Calculated properties

* lithium chromate(V) (Li3CrO4) [P2_12_12_1, orthorhombic]: r²SCAN+U ⟨μ_spin(Cr)⟩ including induced moments 1 μ_B
* Sr2Ga2Sn3 [C2/m]: r²SCAN reflectance dip wavelength 580 nm, reflectance at the dip 57 %
* FrMn(SeO4)2 [C2/m, monoclinic]: HSE06 theoretical minimum direct band gap 2.79 eV, theoretical Eg (with SOC) 2.79 eV
* Mg7In2 [P-31m, trigonal]: r²SCAN bulk modulus 43 GPa
* Li5RuO6 [C2/m]: r²SCAN formation energy per atom -1.72 eV/atom
* La4Co3RuSi4 [P-4m2]: r²SCAN n(Ru 4d) per atom summed over filled states 7.4, ruthenium 4d band centre (filled states only, Fermi level at zero) -2.79 eV, n(Si 3p) per atom summed over filled states 2.9, silicon 3p band centre (filled states only, Fermi level at zero) -2.99 eV
* Ce3Sb2N2 [C2/m, monoclinic]: r²SCAN Ce–N nearest-neighbor distance 2.27 Å, Ce–Sb nearest-neighbor distance 3.10 Å
* Sr2Ag [C2/m, monoclinic]: r²SCAN elastic tensor component C46 -0.9 GPa
* BaCaCdAs2 [Cmc2_1, orthorhombic]: HSE06 theoretical minimum direct band gap 1.38 eV, theoretical Eg (with SOC) 1.25 eV
* KCu2H3Se2O10 [C2/m, monoclinic]: r²SCAN conduction-band effective mass 8.20 m_0
* Rh2SbAs [Pmn21]: r²SCAN elastic tensor component C44 81.6 GPa, elastic tensor component C55 74.6 GPa, elastic tensor component C66 76.7 GPa
* Ba2YBiO6 [C2/m, monoclinic]: r²SCAN n(Bi 6p) per atom summed over filled states 1.1, band center ε_6p − E_VBM of occupied Bi states -3.49 eV, n(O 2p) per atom summed over filled states 5.1, band center ε_2p − E_VBM of occupied O states -1.33 eV
* Mg2Rh5B2As [P4/mbm, tetragonal]: r²SCAN Rh 4d PDOS at EF (states/eV/Rh atom) 0.55, B 2p PDOS at EF (states/eV/B atom) 0.11, As 4s PDOS at EF (states/eV/As atom) 0.15, As 4p PDOS at EF (states/eV/As atom) 0.41
* CuTaS3 [P2_1/m, monoclinic]: r²SCAN+rVV10 principal EFG component Vzz at the Cu site 3.84 ×10²¹ V/m², EFG asymmetry parameter η at the Cu site 0.21, size of the Cu NMR quadrupolar coupling CQ 20.4 MHz, highest nuclear quadrupole resonance frequency of copper 10.3 MHz, principal EFG component Vzz at the Ta site 11.5 ×10²¹ V/m², EFG asymmetry parameter η at the Ta site 0.42
* BaYCuS3 [P2_1/m, monoclinic]: r²SCAN DOS effective mass md* of the conduction band 1.2 m_0, effective DOS Nc (T = 300 K) 3.4e+19 per cm³, energy separation to the next conduction band 0.53 eV, effective mass of holes 1.6 m_0, mdh* 4.2 m_0, Nv at room temperature 2.2e+20 per cm³
* Sc3MgN [C2/m, monoclinic]: r²SCAN average net Bader charge per Sc atom 0.95 e, average net Bader charge per Mg atom -0.75 e, average net Bader charge per N atom -2.08 e
* Ba2SnGe [P21/m]: r²SCAN perceptual lightness L* 71, CIE 1976 a* coordinate 2, CIELAB b* -5, colour coordinate C* (CIELAB) 5
* K2Cu(SeO4)2 [P-1, triclinic]: r²SCAN + SOC m_orb(Cu) for M ∥ [1 −0.16 0.26] 0.025 μ_B, m_orb(Cu) for M ∥ [0.02 1 −0.36] 0.026 μ_B
* Pd5Sb2 [C2/m, monoclinic]: r²SCAN optical dielectric constant (real part, 633 nm) -4.0, absorptive part ε2 of the complex permittivity for 633 nm light 16
* K2PbTh2Te6 [C2/m, monoclinic]: r²SCAN+rVV10 n(K 3p) per atom summed over filled states 6.0, band center ε_3p − E_VBM of occupied K states -13.48 eV, n(Pb 6s) per atom summed over filled states 2.0, band center ε_6s − E_VBM of occupied Pb states -6.88 eV, n(Pb 6p) per atom summed over filled states 1.7, n(Th 6d) per atom summed over filled states 2.4
* CsHgTe2 [Cccm, orthorhombic]: r²SCAN+rVV10 bulk resistivity times mean free path along the axis where the product is largest 119 ×10⁻¹⁶ Ω m²
* RhIr2 [Immm]: r²SCAN Rh 4d PDOS at EF (states/eV/Rh atom) 0.85, Ir 5d PDOS at EF (states/eV/Ir atom) 0.88
* CuV3O8 [P-1, triclinic]: r²SCAN elastic tensor component C24 -31.7 GPa, elastic tensor component C25 -13.7 GPa, elastic tensor component C26 -20.8 GPa, elastic tensor component C34 -39.5 GPa, elastic tensor component C35 -10.6 GPa, elastic tensor component C36 -16.8 GPa
* AgTi(SO4)2 [C2/m, monoclinic]: r²SCAN+U S–O nearest-neighbor distance 1.44 Å, Ti–O nearest-neighbor distance 2.01 Å, Ag–O nearest-neighbor distance 2.38 Å
* Mn3Ge [Pmmn, orthorhombic]: r²SCAN DOS at the Fermi level 0.54 per eV per atom
* zinc hexafluoroarsenate (Zn(AsF6)2) [P-1, triclinic]: r²SCAN+rVV10 effective electron mass at 13° to the b* axis 0.64 m_0, electron effective mass in a direction tilted 2 degrees from the a axis 0.74 m_0, electron effective mass along a direction 4° from the reciprocal axis c* 0.99 m_0
* Y3Mg2Ag [P4/mmm, tetragonal]: r²SCAN magnetic moment 0.04 Bohr magnetons per atom
* La4In [I4/m]: r²SCAN shear modulus G 19.8 GPa, Young modulus 50.3 GPa, Poisson ratio (ν) 0.27, density 6.70 g/cm3, bulk modulus 36.4 GPa, universal anisotropic index 0.22
* BaTeSe [Cc, monoclinic]: r²SCAN+rVV10 shifted to the HSE06 gap theoretical E_onset − Eg 0.05 eV, optical absorption edge at 10 μm⁻¹ (direct transitions only) 1.60 eV, ideal solar conversion efficiency of a 0.5 micron thick PV cell without phonon-assisted absorption 31.3 %
* La6MnSb2 [P-62m, hexagonal]: r²SCAN+rVV10 n(La 5d) per atom summed over filled states 2.3, lanthanum 5d band centre (filled states only, Fermi level at zero) -1.45 eV, n(La 4f) per atom summed over filled states 0.1, lanthanum 4f band centre (filled states only, Fermi level at zero) -1.18 eV, n(Mn 3d) per atom summed over filled states 5.4, manganese 3d band centre (filled states only, Fermi level at zero) -3.21 eV
* LaIn3S6 [P2_1/m, monoclinic]: HSE06 theoretical minimum direct band gap 1.97 eV, theoretical Eg (with SOC) 1.92 eV
* ZrTiSbP [P-3m1, trigonal]: r²SCAN size of the Ti NMR quadrupolar coupling CQ 6.00 MHz, highest nuclear quadrupole resonance frequency of titanium 1.29 MHz, principal EFG component Vzz at the Sb site -6.58 ×10²¹ V/m², EFG asymmetry parameter η at the Sb site 0.00, size of the Sb NMR quadrupolar coupling CQ 86.4 MHz, highest nuclear quadrupole resonance frequency of antimony 25.9 MHz